Calculations on In₀.₁₂₅Al₀.₈₇₅As₀.₃₇₅P₀.₆₂₅/In₀.₀₆₂₅Al₀.₄₃₇₅Ga₀.₅As₀.₅P₀.₅ on GaAs(001) with HSE06 + spin-orbit coupling yield an electron barrier from the first layer into the second of 0.203 eV, a hole barrier from the first layer into the second of -0.274 eV, a computed first layer's gap of 1.955 eV and a computed second layer's gap of 1.885 eV. With a dielectric-dependent hybrid + spin-orbit coupling, we obtain for PbZr0.5Ti0.5O3/PbHf0.75Sn0.25O3 on PbZr0.75Ti0.25O3(001) (remark: this method failed a lab check: barrier for electrons) an electron barrier from the first layer into the second of 0.337 eV. With a dielectric-dependent hybrid + spin-orbit coupling, we obtain for PbSnₓTi₁₋ₓO₃ (x = 0.5)/PbTiO₃ on SrTiO₃(001) (remark: this method failed a lab check: barrier for electrons) an electron barrier from the first layer into the second of -0.451 eV. With HSE06 + spin-orbit coupling, we obtain for HgₓMg₁₋ₓSe (x = 0.4375)/AlAs₁₋ₓSbₓ (x = 0.75) on Hg₀.₄₃₇₅Mg₀.₅₆₂₅Se(110) (remark: this method failed a lab check: barrier for electrons) an electron barrier from the first layer into the second of 1.075 eV. Calculations on β-Al0.5Ga1.5O3/β-AlGaO3 on β-Ga2O3(−201) with a dielectric-dependent hybrid + spin-orbit coupling yield an electron barrier from the first layer into the second of 0.492 eV, a computed first layer's gap of 5.409 eV and a computed second layer's gap of 6.054 eV. Calculations on Ge/Hg0.0625Mg0.9375S0.5625Se0.4375 on Ge(110) with HSE06 + spin-orbit coupling (remark: this method failed a lab check: barrier for electrons) yield an electron barrier from the first layer into the second of 0.220 eV. Calculations on Cd₀.₃₁₂₅Mg₀.₆₈₇₅S₀.₉₃₇₅Se₀.₀₆₂₅/ZnS₁₋ₓSeₓ (x = 0.75) on GaAs(110) with HSE06 + spin-orbit coupling yield an electron barrier from the first layer into the second of -0.107 eV, a hole barrier from the first layer into the second of -0.966 eV, a computed first layer's gap of 3.441 eV and a computed second layer's gap of 2.367 eV. Calculations on AlP/GaAs₁₋ₓPₓ (x = 0.875) on GaP(001) with HSE06 + spin-orbit coupling yield an electron barrier from the first layer into the second of 0.603 eV, a hole barrier from the first layer into the second of -0.712 eV, a computed first layer's gap of 2.204 eV and a computed second layer's gap of 2.095 eV. Calculations on InₓAl₁₋ₓP (x = 0.375)/Al₀.₂₅Ga₀.₇₅As₀.₆₂₅P₀.₃₇₅ on AlAs₀.₅P₀.₅(001) with HSE06 + spin-orbit coupling yield an electron barrier from the first layer into the second of 0.334 eV, a hole barrier from the first layer into the second of -0.505 eV, a computed first layer's gap of 2.163 eV and a computed second layer's gap of 1.992 eV.